Calculated properties

With DFT (r2SCAN), we obtain for an O vacancy with added 2 F near the interface of SiO2 on the polar faces of 4H-SiC (0.7 Å into the amorphous SiO2 from interface 2, the C face, (000-1), of 4H-SiC against SiO2) (remark: one site in one model; shallow levels aren't counted; its depth differs with its charge) a stable charge state at the VBM of 4H-SiC of 0.00 e and a thermodynamically stable charge state with the Fermi level at the 4H-SiC CBM of -2 e.